## Pt2Te in P63/mmc
r²SCAN results
imaginary part of the dielectric constant due to interband transitions at 3 eV: 14
imaginary part of the dielectric constant due to interband transitions at 5 eV: 8.0